First-principles data

Within PBEsol, Na₂TlBiBr₆ [R3] is found to have a total (electronic + ionic) dielectric constant of 11.
Within PBEsol, BaSrMg₂Si₂ [P4mm] is found to have an atomic volume of 26 Å^3/atom.
Pt₂P₃N [P2₁] ([010] axis strained by -4.5%, remaining dimensions unchanged) was studied in r2SCAN, where its lowest optical phonon frequency at Γ (imaginary shown as negative) equals 120.6 cm⁻¹.
Hf₄Te₃Se [C2] was studied in r2SCAN, where its heat of formation equals -0.8 eV atom⁻¹.
Within PBEsol, CaZnPH [R3̄m] is found to have a calculated electronic band gap of 0.5 eV.
Within HISS, B2 VRu ([111] axis strained uniaxially by +1.5%) is found to have a density of states within about 0.2 eV of the Fermi energy of 0.964 states/eV per atom, a mean Fermi speed of 4.732 10⁵ m/s, an E(ε) − E(0) of -7.375 meV atom⁻¹ and a uniaxial tensile stress (negative in compression) of -2.291 GPa.
Zr₂N [I4₁/amd] was studied in MS-PBEl, where its density of states within about 0.2 eV of the Fermi energy equals 0.404 states/eV per atom and its energy relative to the P42/mnm phase equals 1.63 meV atom⁻¹.
Within HSE06, MgSnP₂ [I4̄2d] is found to have a calculated electronic band gap of 2.1 eV.
Within HISS+SOC, Ga₈P₄As₃Sb [P3m1] is found to have an atomic volume of 22 Å^3/atom.
Within r2SCAN, Ra2AuInO4 [P4/mmm] (+0.75% biaxial strain in the (110) plane) is found to have a lowest optical phonon frequency at Γ (imaginary shown as negative) of 56.68 cm⁻¹.
MoCu₃ [Fm3̄m] was studied in PBEsol, where its density of states within about 0.2 eV of the Fermi energy equals 0.760 states/eV per atom and its mean Fermi speed equals 2.602 10⁵ m/s.
Hf2NbAu [P4/mmm] was studied in r²SCAN+SOC, where its density of states within about 0.2 eV of the Fermi energy equals 0.904 states/eV per atom and its mean Fermi speed equals 4.300 10⁵ m/s.